HSE06 hybrid DFT predicts that Tc on Zn's site in wurtzite ZnO (P63mc) (charge +3, spin 1, about C3v symmetry, nucleus: O with 1 Tc at 1.83 Å and 3 Zn at 2.13 to 2.24 Å, 1.83 Å from the atom with the most spin, mean of 3 alike) has a principal ¹⁷O hyperfine value (smallest in size) of 3.99 MHz, a principal ¹⁷O hyperfine value (middle in size) of 7.61 MHz, a principal ¹⁷O hyperfine value (largest in size) of -20.7 MHz and a core-polarization part of the isotropic ¹⁷O hyperfine coupling of 4.55 MHz.